Calculations on one H2O molecule on free-standing monolayer h-BN with a triangular 16-atom hole (ten B and six N) whose 12 rim atoms are replaced by O (the relaxed defect's two sides differ, and one is called the upper) with rev-vdW-DF2 on r2SCAN+rVV10 geometries (remark: r2SCAN+rVV10 missed its lab check on the few such cases measured; partly strain, at r2SCAN+rVV10's lattice constant) yield a barrier to pass through the sheet from the upper-side physisorption well of 0.054 eV and an overall translocation barrier relative to the in-pore binding site of 0.041 eV.